Compound & Theory & Remark & Result \\
\hline
I-4 Ti3Ge(110) on P21/c La2SiO5(100) & r2SCAN+rVV10 & this method failed a lab check: work of separation & separation work 1.57 J m-2 \\
Pt3Sn(111) on Nb2O5(110) (B-type pentoxide structure) & r2SCAN+rVV10 & - & interface spacing 2.17 Å \\
SiC₂N₄(100) [Pn3̄m] on silver thiophosphate (100) [Pmn2₁] & r2SCAN+rVV10 & - & separation work 1.19 J m-2; shortest distance across the interface 2.17 Å; interface dipole Δ 1.37 eV \\
P63/mmc Sc2O2S(0001) on Fm-3m K2S(111) & r2SCAN+rVV10 & - & separation work 0.32 J m-2; shortest distance across the interface 2.47 Å; interface dipole Δ 1.77 eV \\
vanadium aluminum carbide (0001) [P6₃/mmc] on B₁₃C₂(0001) [R3̄m] & r2SCAN+rVV10 & - & separation work 5.80 J m-2; shortest distance across the interface 2.15 Å; work function difference (V₂AlC minus B₁₃C₂) 0.01 eV \\
Zr₃Si₂ on a silicon(001) substrate, with segregated La & r2SCAN with HSE06 band edges & this method failed its lab check & Schottky barrier Φ_n 0.09 eV; Schottky barrier Φ_p 1.03 eV \\
holmium monotelluride (100) [Fm3̄m] on Sr₃Ti₂O₇(001) [I4/mmm] & r2SCAN+rVV10 & this method failed a lab check: work of separation & separation work 0.81 J m-2 \\
titanium monosulfide on an aluminum nitride (0001̄) substrate & r2SCAN with HSE06 band edges & this method failed its lab check & Schottky barrier Φ_n 0.55 eV; Schottky barrier Φ_p 5.06 eV \\